Simulation summary

| Compound | Symmetry | Case | Theory | Remark | Result |
|---|---|---|---|---|---|
| SiTe₃ | #76 | - | r2SCAN+rVV10 | - | volume 33.0 Å³ per atom |
| Cu2V2O7 | Fdd2 | - | HSE06 | - | mean altermagnetic splitting in HSE06 0.017 eV |
| Sc5Nb3Fe6Be9Al | R3m | - | r2SCAN | - | largest atomic moment 2.33 μB; magnetisation 0.28 T; size of the spin polarisation at Fermi level 17 %; lead of parallel spins over the best other order 10 meV per magnetic atom |
| HfNb4N3 | I4/mmm | - | PBEsol | - | shear modulus 125.3 GPa; Young's modulus 325 GPa |
| SrFe₂O₄ | #4 | couplings: orders-hse06, transition: Néel, kelvin: 300 | UppASD on a fit to orders in HSE06 | - | frequency of the highest magnons at 300 K 26.3 THz; width of the highest magnons' line at 300 K 1.3 THz; Néel temperature that the spin dynamics takes 969 K |
| SrSn8 | P-3m1 | no spin | r2SCAN+rVV10 | - | density 5.59 g/cm³; cohesive energy 3.48 eV/atom; states at Fermi level 0.054 per eV per atom |
| MgB₁₂H₉ | #5 | - | r2SCANh | - | calculated band gap 4.29 eV |
| SrAu₄S₃ | #62 | - | r2SCAN | - | density 8.80 g/cm³; energy above competing phases 51 meV/atom; cohesive energy 3.69 eV/atom; states at Fermi level 0.14 per eV per atom |
| BaBeO₂ | #64 | - | r2SCAN | - | formation energy -2.92 eV per atom |
| BaV₄Sb₁₂ | #204 | - | r2SCAN | - | formation energy -0.23 eV per atom |
| BaSnSb₂S₆ | #194 | - | r2SCAN | - | net magnetic moment 0.00 μB per atom |
| Mn₄Ir₂Pd₄Si | #107 | - | r2SCAN | - | net magnetic moment 0.00 μB per atom |
| Na₂SnOsO₆ | #12 | - | r2SCAN | - | bulk modulus 89 GPa |
| Ag₂AlSn₃Ge₃ | #63 | - | r2SCAN | - | net magnetic moment 0.00 μB per atom |
| TlCaCd₄O(OH)₆F₅ | #6 | - | r2SCAN+rVV10 | - | net magnetic moment 0.00 μB per atom |
| perovskite LaNiO₃ | #167 | - | r2SCAN | - | energy to give off O2 3.31 eV per molecule; mass that the first step gives off as O2 1.6 % |
| Y₂Ge₃N₄ | #28 | - | r2SCAN | - | formation energy -0.79 eV per atom |
| V₂W₂Cl₉ | #1 | - | r2SCAN | - | volume 26.1 Å³ per atom |
| CeSc(BH4)6 | Fm-3 | - | r2SCANh | the magnetic order is undecided | net magnetic moment 0.03 μB per atom |
| CaSn₂Se₄F₂ | #12 | - | r2SCAN | - | calculated band gap 1.10 eV |
| PtTiF₇ | #15 | - | r2SCAN+rVV10 | - | formation energy -2.60 eV per atom |
| RuVO5 | P4/n | - | r2SCAN+rVV10 | - | density 4.76 g/cm³; energy above competing phases 46 meV/atom; cohesive energy 5.44 eV/atom |
| (012)-oriented Be₃Zn₃P₄ surface | #6 | - | r2SCAN | - | surface energy 0.45 J/m² |
| LaScSnO₅ | #55 | - | r2SCAN+rVV10 | - | calculated least direct gap 4.04 eV |